crystal & symmetry & functional & result \\
\hline
Y3RuO7 & C2221 & r²SCAN and HSE06 & elastic constant C$_{11}$ 170 GPa; elastic constant C$_{12}$ 79.3 GPa; elastic constant C$_{13}$ 113 GPa; elastic constant C$_{22}$ 287 GPa; elastic constant C$_{23}$ 120 GPa; elastic constant C$_{33}$ 320 GPa \\
Ag2CdSiSe2S2 & C2 & r2SCAN & elastic constant C$_{11}$ 74.5 GPa; elastic constant C$_{12}$ 48.5 GPa; elastic constant C$_{13}$ 44.6 GPa; elastic constant C$_{22}$ 69.5 GPa; elastic constant C$_{23}$ 50.6 GPa; elastic constant C$_{33}$ 77.1 GPa \\
Ag$_3$PdF$_7$ & Cm & r2SCAN & elastic constant C$_{46}$ -5.2 GPa \\
CaSi$_7$N$_{10}$ & Pc & r2SCAN & elastic constant C$_{44}$ 92.4 GPa; elastic constant C$_{55}$ 94.3 GPa; elastic constant C$_{66}$ 112 GPa; elastic constant C$_{15}$ -26.1 GPa; elastic constant C$_{25}$ -12.2 GPa; elastic constant C$_{35}$ -20.0 GPa \\
irarsite (IrAsS) & P213 & r2SCAN & elastic constant C$_{11}$ 401 GPa; elastic constant C$_{12}$ 73.2 GPa; elastic constant C$_{44}$ 101 GPa \\
BaMn$_2$O(PO$_4$)$_2$ & C2 & r²SCAN+U and HSE06 & elastic constant C$_{11}$ 179 GPa; elastic constant C$_{12}$ 56.8 GPa; elastic constant C$_{13}$ 68.6 GPa; elastic constant C$_{22}$ 105 GPa; elastic constant C$_{23}$ 40.7 GPa; elastic constant C$_{33}$ 63.4 GPa \\
GaSb3(PO4)6 & R3 & r2SCAN & elastic constant C$_{15}$ -3.1 GPa \\
MgHg$_3$Te$_4$ & I$\bar{4}$2m & r²SCAN+rVV10 and r²SCAN & elastic constant C$_{11}$ 51.7 GPa; elastic constant C$_{12}$ 37.2 GPa; elastic constant C$_{13}$ 37.0 GPa; elastic constant C$_{33}$ 51.9 GPa; elastic constant C$_{44}$ 19.0 GPa; elastic constant C$_{66}$ 19.1 GPa \\